Calculated properties

According to transition-state theory on r2SCAN+rVV10 (no better than guessing on published processes), the initial uptake of bis(cyclopentadienyl)dihydridomolybdenum after the inhibitor (dimethylamino)trimethylsilane (100 Pa; a layer with a one-molecule gap in each cell wherever it stays) on TiN(100) (bare) versus OH-terminated a-SiO2 at 4.1 per nm² (at 10 Pa precursor) (remark: this method missed its lab check on sticking probabilities; first steps on ideal surfaces, not a film's selectivity; one patch of a glass that a learned potential made; the slab has a lower form; this approach missed its lab check on selectivity; uptake on SiO2 is rough; uptake on TiN(100) may be too high) has an orders of magnitude in uptake-rate ratio, TiN(100) over SiO2, at 150 °C of 26.0 and an orders of magnitude in uptake-rate ratio, TiN(100) over SiO2, at 250 °C of 21.9.